DFT-PBEsol gives Ba2SrRuS6 (space group I4/m, tetragonal) (under an applied pressure of 3 GPa) a largest local spin magnetic moment μ_spin of 0.000 Bohr magnetons.